When K2BaSiSe4 [I-42m] is calculated with DFT-PBEsol, the lowest q = 0 optical phonon frequency ν_opt (minus sign if imaginary) is -33.98 1/cm. We ran DFT-HSE06 on NaRhS2 [R3m] and found that its heat of formation is -1.0 eV/atom. When La₂C₂P₄ClF [Pm] is calculated with N12 (remark: doubtful: the gap is so narrow that the bands may be inverted), the electron band mass is 0.68 m0. When C₂H₆Cl₅SeTa [Cmc2₁] (+2.25% shear strain between [001] and [100]) is calculated with HSE06+D3(BJ) (remark: doubtful: the cell may not be fully relaxed), the computed energy gap is 3.2 eV.